[MnF3(H2O)3] dissolved in water (OC-6 geometry, quintet) was studied in ωB97M-V/SMD//B3LYP-D4 with no outer waters, where its intrinsic atomic orbital partial charge on manganese equals 1.76 e, its mean IAO ligand charge ⟨q(F)⟩ equals -0.69 e, its IAO group charge averaged over the water ligands equals 0.10 e, its maximum hydrogen IAO charge equals 0.443 e and its Nα − Nβ on Mn equals 3.79.

Within HSE06 hybrid DFT, low-density amorphous InGaZnO4 (4.75 g/cm³) with one O atom replaced by N (O site with initial bond lengths O–Ga 1.84 and 2.02 Å, O–In 2.25 Å, O–Zn 2.35 Å, Fermi level at the CBM, chemical potentials from ½N2 and ½O2) (remark: a learned potential made the glass; not checked against measurements, and a related check on crystals missed; a single hole may be bound too weakly; one site in one model) is found to have an E_form, charge state 0 of 4.70 eV.

The reaction Ru(dmbd)(CO)3 → Ru(dmbd)(CO)2* + CO (Ru(dmbd)(CO)3 = tricarbonyl(2,3-dimethylbutadiene)ruthenium) at a full inhibitor layer of acetic acid (bound by AcOH + NH2* → C2H3O2* + NH3; 4.3 per nm²), less one molecule per cell, on amorphous Si3N4 with 4.3 NH2 and 4.3 NH per nm² (1.16 nm² cell) was studied in r2SCAN+rVV10 (remark: an unconfirmed saddle; one patch of a glass that a learned potential made; the slab has a lower form), where its transition-state Bader charge of the reacting N atom equals -1.93 e, its transition-state Bader charge of the reacting Ru atom equals 0.85 e and its transition-state Bader charge of the reacting C atom equals 1.06 e.

Within HSE06 ΔSCF on r2SCAN+rVV10 geometries, an O atom (bonded to H and C) of gaseous 2-dimethylaminoethanol (Hdmae) (free molecule) is found to have an O 1s BE (vs. E_vac, one-point calibration to experiment) of 538.11 eV and an oxygen 1s core-electron binding energy shift (ΔCEBE) from O bonded to 2 H in gaseous H2O of -1.79 eV.

Within rev-vdW-DF2//r2SCAN+rVV10, the reaction PH2* + H* → PH* + H2(g) (elimination from an adsorbed fragment; the group's H leaves with the other site's H) at two neighbouring rebonded atoms at a step's foot (Si-PH2 and Si-H) on Si(001)-(2×1):H surface with SB steps of the rebonded type, bare only at the reaction site (surface cell area 4.73 nm²) (remark: not checked against measurements) is found to have a reaction energy to separated products at the most favourable site found of 1.29 eV.

the reaction Ti(NH2)I* → Ti(HI)(NH)* on N/Ti-terminated TiN(100) was studied in r2SCAN+rVV10//rev-vdW-DF2 (remark: this method puts whole depositions too far uphill), where its energy change of the surface reaction, each species adsorbed on its own equals 2.93 eV.

the aqueous cleavage of the Si-H bond of Si(SiH3)(NH2)(OH)-H (a cluster model of silicon with nitrogen) by F⁻ (associative pathway, 3 additional explicit waters, etchant concentration 1 mol/L) was studied in PBE0-D3(BJ)/SMD//B3LYP-D4 (remark: this method missed its lab check), where its maximum Gibbs energy rise from the reactants or any minimum to a later transition state at 25 °C equals 70.6 kJ/mol and its log10 of the Eyring rate constant per bond (s⁻¹) at 25 °C and 1 M etchant equals 0.4.

A C atom (bonded to 3 H and C; one of 4 alike) of intact adsorbed SiH3(NiPr2) on amorphous Al2O3 with 7.2 F per nm² (coverage 0.90 per nm²) was studied in PBEsol ΔSCF on r2SCAN+rVV10 geometries (remark: not checked against measurements; one small patch, and a learned potential made the glass; the surface is metastable, as it has a lower form; a bond of the surface opens), where its C 1s XPS chemical shift referenced to the C atom bonded to C and 3 H in the free SiH3(NiPr2) molecule equals 0.79 eV.